According to MN15-L, La4S2TeSeH4 in C2/m has a calculated Eg (direct) of 2.275 eV.